K2Ga3 (I4/mmm), wavelength: 589 by HSE06 with independent particles, at long wavelengths => HSE06 independent-particle refractive index in the long-wavelength limit 3.822, HSE06 independent-particle birefringence in the long-wavelength limit 0.311
MgHgSi2P4 (I-4), wavelength: 1550 by HSE06 with independent particles, at long wavelengths => HSE06 independent-particle refractive index in the long-wavelength limit 2.94, HSE06 independent-particle birefringence in the long-wavelength limit 0.055